{"compound": "InAl5P2As4", "space_group": "P3m1, trigonal", "system": "under 0.5 GPa pressure", "method": "MS1", "volume [Å³/atom]": 23.0}
{"compound": "Ge8SiC7", "space_group": "P3m1, trigonal", "system": "under 2 GPa pressure", "method": "LDA", "volume [Å³/atom]": 12.6}